Calculated properties

a shorted capacitor of polar (Pca21) ZrO2 (111) between Ru(0001) electrodes (6 cation planes thick, hcp Ru strained to fit the film, abrupt single-domain model, polarization counted from cubic fluorite, with 1/2 O removed for each outermost cation at its top interface, polarized toward the top interface) was studied in r²SCAN+rVV10 (remark: not checked against measurements), where its out-of-plane electric field in the film (negative if it opposes the polarization) equals -0.9 MV/cm.